Computed values

Within PW91, orthorhombic CuCoRu$_2$(110) surface in Pmmm, no. 47 (6.3 Å film) (remark: doubtful) is found to have a work function of 5.0 eV.
Within optB88-vdW, an atomically thin sheet of BiP$_2$V$_3$C$_6$ (remark: doubtful) is found to have an ionization energy of 5.9 eV.